Simulation summary

With GFN1-xTB (tight binding), we obtain for Si2GeSn (P-4m2) (-1.2% biaxial strain in the (001) plane) an energy difference ΔE with respect to the unstrained lattice of 2.169 meV atom⁻¹ and an average in-plane stress (tensile positive) of -1.164 GPa.

With PBE, we obtain for Nb1 O5 Ta1 (Pm, no. 6) (+1.5% strain applied along the [001] axis) an energy difference ΔE with respect to the unstrained lattice of 0.443 meV atom⁻¹ and an applied uniaxial stress (σ > 0 for tension) of 1.047 GPa.

Calculations on K2PbSnO3 (C2) (+2% biaxial strain in the (001) plane, other dimensions held) with PBE+D3(BJ) yield an energy difference ΔE with respect to the unstrained lattice of 2.945 meV atom⁻¹ and an average in-plane stress (tensile positive) of 1.066 GPa.

With PET-MAD-S 1.6 (machine-learned potential), we obtain for Ge1 N4 Si2 (Pm, no. 6) (sheared by +2.25% between the [001] and [010] axes) an energy difference ΔE with respect to the unstrained lattice of 1.639 meV atom⁻¹ and a σ_shear of 2.119 GPa.

With PET-OMat-S (machine-learned potential), we obtain for SrZrO3 (Imma) (+2.4% shear strain between [010] and [001]) an energy difference ΔE with respect to the unstrained lattice of 1.949 meV atom⁻¹ and a σ_shear of 1.837 GPa.

Calculations on MgZnSe2 (P3m1) (+2.4% biaxial strain in the (0001) plane, other dimensions held) with PBE yield an energy difference ΔE with respect to the unstrained lattice of 9.620 meV atom⁻¹ and an average in-plane stress (tensile positive) of 2.510 GPa.

Calculations on Al2 As3 Ga4 P3 (P3m1, no. 156) (-0.5% strain applied along the [11-20] axis) with GFN1-xTB (tight binding) yield an energy difference ΔE with respect to the unstrained lattice of 0.143 meV atom⁻¹ and an applied uniaxial stress (σ > 0 for tension) of -0.427 GPa.

With CHGNet 0.3.0 (machine-learned potential), we obtain for zinc rhodium oxide spinel (+1% (001) biaxial strain) an energy difference ΔE with respect to the unstrained lattice of 0.886 meV atom⁻¹ and an average in-plane stress (tensile positive) of 1.244 GPa.

Calculations on Al1 Cu3 In2 O6 (C2/m, no. 12) (+3% (001) biaxial strain) with SevenNet-0 (machine-learned potential) yield an energy difference ΔE with respect to the unstrained lattice of 15.75 meV atom⁻¹ and an average in-plane stress (tensile positive) of 6.546 GPa.

Calculations on ordered Cd0.5Hg0.5S0.5Te0.5 (P3m1, no. 156) (+2% (0001) biaxial strain) with PET-OMat-S (machine-learned potential) yield an energy difference ΔE with respect to the unstrained lattice of 4.870 meV atom⁻¹ and an average in-plane stress (tensile positive) of 1.226 GPa.

Calculations on ordered RuGe0.5Si0.5 (P21, no. 4) ((001) in-plane biaxial strain of -3%, no out-of-plane cell relaxation) with SevenNet-l3i5+D3(BJ) (machine-learned potential) yield an energy difference ΔE with respect to the unstrained lattice of 35.69 meV atom⁻¹ and an average in-plane stress (tensile positive) of -16.14 GPa.

With PET-OMAD-S (machine-learned potential), we obtain for Pt2Si (I4/mmm) (+1% biaxial strain in the (001) plane, other dimensions held) (remark: doubtful) an energy difference ΔE with respect to the unstrained lattice of 4.339 meV atom⁻¹ and an average in-plane stress (tensile positive) of 4.466 GPa.

With MACE-MPA-0 (machine-learned potential), we obtain for ordered Cd0.6Hg0.4Te (R3m, no. 160) ((100) in-plane biaxial strain of +2%, no out-of-plane cell relaxation) an energy difference ΔE with respect to the unstrained lattice of 7.261 meV atom⁻¹ and an average in-plane stress (tensile positive) of 1.536 GPa.

With PET-OMAD-S (machine-learned potential), we obtain for ordered Ge0.125Si0.875 (R3m, no. 160) (-4.5% (0001) biaxial strain) an energy difference ΔE with respect to the unstrained lattice of 51.11 meV atom⁻¹ and an average in-plane stress (tensile positive) of -9.421 GPa.

With PET-OMat-S+D3(BJ) (machine-learned potential), we obtain for ordered MoS0.25Se1.75 (P3m1, no. 156) (-0.5% (0001) biaxial strain) an energy difference ΔE with respect to the unstrained lattice of 0.655 meV atom⁻¹ and an average in-plane stress (tensile positive) of -1.092 GPa.

Calculations on O7 P2 V1 (P21/c, no. 14) ((001) in-plane biaxial strain of -2.4%, no out-of-plane cell relaxation) with PET-OMat-S (machine-learned potential) yield an energy difference ΔE with respect to the unstrained lattice of 5.138 meV atom⁻¹ and an average in-plane stress (tensile positive) of -2.537 GPa.